Tl5InS4 [C2/m] by rev-vdW-DF2 → cell volume per atom 28.0 A^3/atom
VPdAu [I4mm] by MACE-MPA-0 (machine-learned potential) → cell volume per atom 15.6 A^3/atom
TiNi5Cu2 [I4/mmm] by DFT-r2SCAN → cell volume per atom 11.2 A^3/atom
RhSn4 [Ccce] by PET-OMAD-S (machine-learned potential) → cell volume per atom 22.6 A^3/atom